PBE+D3(BJ) gives YMoSe3 (P3m1) (+3.6% biaxial strain in the (0001) plane) an a-axis length of 4.087 Å, a c of 9.204 Å, a mass per unit volume of 5.261 g/cm³, a ⟨d_NN⟩ of 2.572 Å, a shortest bond length from Mo to its first coordination sphere of 2.430 Å and a maximum distance from Mo to its first-shell neighbors of 2.473 Å.

DFT-PBE predicts that RuRh (P2/m) (+2.25% biaxial strain in the (010) plane, other dimensions held) has a density of states at the Fermi energy of 1.199 states/eV per atom, an elastic strain energy of 27.84 meV/atom and a ⟨σ_∥⟩ (tension positive) of 13.40 GPa.

DFT-PBEsol predicts that CoZnS2 (Cm) has an average of the 4 shortest interatomic distances from the S site of 2.251 Å.

DFT-PBEsol predicts that LuYOsAg (F-43m) has a mean density of states in a window of roughly ±0.2 eV centred on E_F of 0.507 states/eV per atom and an average band velocity magnitude at E_F of 6.097 10⁵ m/s.

PET-OMat-S (machine-learned potential) gives MoHf₂C₃ (P6₃mc, #186) (remark: without LO-TO splitting) a highest Γ-point phonon frequency of 678 cm-1.

DFT-PBEsol predicts that Nb3TaCN3 (Pmm2) has a mean density of states in a window of roughly ±0.2 eV centred on E_F of 0.472 states/eV per atom.

DFT (LDA) gives WMoTe₄ (P3̄m1, #164) ((0001) in-plane biaxial strain of -0.75%) a computed direct band gap of 0.942 eV.

DFT-HSE06 gives WSTe (Cm) a computed energy band gap of 1.3 eV.

DFT-r2SCAN gives MgZnO₂ (P4̄m2, #115) ((001) in-plane biaxial strain of +1.5%) (remark: without LO-TO splitting) a highest Γ-point phonon frequency of 540 cm-1.

PW91 predicts that HfTiN₂ (P4/mmm, #123) has a computed energy band gap of 0.0 eV.

PBE+U predicts that Ca₃FeCoO₆ (R3̄c, #167) has an a-axis length of 9.308 Å and a c of 10.60 Å.

PET-OMat-S (machine-learned potential) gives CdZnO₂ (R3m, #160) a V/N of 15 A^3/atom.

DFT-PBE predicts that MoRuSi (F4̄3m, #216) has a formation energy of -0.2 eV atom⁻¹.

PBEsol0 predicts that cubic SrZrO₃ (Pm3̄m, #221) has a computed direct band gap of 5.936 eV.

DFT-PBEsol gives Sc₂TaNbO₈ (P2, #3) a V/N of 12 A^3/atom.

MACE-MPA-0 (machine-learned potential) gives Au7Cu (C2/m) (remark: without LO-TO splitting) a highest Γ-point phonon frequency of 152 cm-1.

Experimentally, Cu2O (phase not stated) has a band gap of 2.17 eV (4.2 K, yellow exciton series limit, dipole-forbidden direct gap, exciton absorption spectroscopy). GW (G0W0 from PBE) gives Cu2O (R-3m) a computed energy band gap of 2.2 eV.

MACE-MPA-0 (machine-learned potential) predicts that ScYN2 (P4/mmm) has a min. optical phonon freq. at Γ (imag. as negative) of -81.61 cm-1.

PBE+D3(BJ) predicts that GeSiC₂ (P6̄m2, #187) ([0001] axis strained by +1%, remaining dimensions unchanged) has an electron effective mass m* of 0.41 m_0.

GFN1-xTB (tight binding) predicts that W₃MoS₇Se (P3m1, #156) has a V/N of 17 A^3/atom.

r2SCAN+D3(BJ) predicts that Ga₅PAs₄ (R3m, #160) has a harmonic mean of the directional hole effective masses of 0.116 m_0.

PET-OMat-S (machine-learned potential) gives MnPtPdNi (Pmmm, #47) a modulus of rigidity (Hill average) of 73.78 GPa, a Young's modulus E in the Hill approximation of 191.0 GPa, a ν_VRH of 0.294, a longitudinal wave speed c_L in a polycrystal of 4.515 km s⁻¹, a v_t (polycrystal) of 2.438 km s⁻¹ and an elastic-constant Debye temperature T_D of 337.1 K.

Stillinger-Weber (force field) predicts that Hg₃Zn₅S₈ (P3m1, #156) has a min. optical phonon freq. at Γ (imag. as negative) of 23.88 cm-1.

DFT-PBE predicts that TiWRu₂ (P4/mmm, #123) ((001) in-plane biaxial strain of -3%) has a mean density of states in a window of roughly ±0.2 eV centred on E_F of 0.665 states/eV per atom and an average band velocity magnitude at E_F of 5.096 10⁵ m/s.